Computed values

| formula | space group | case | functional | electron affinity (EA) [eV] |
|---|---|---|---|---|
| MgAl2Se4 | - | In_Al in a sheet, 1 in 8 | DFT-LDA | 4.3 |
| Sr5CaO6 | C2/m | (010) slab, 10.8 Å film | vdW-DF3-opt2 | 1.9 |
| PbHg4Se5 | Imm2 | (100) slab, 8.8 Å film | r2SCAN meta-GGA | 4.2 |
| Hf2Ti2SnS10 | C2/m | sheet, 1 layer | HSE06+D3(BJ) | 5.4 |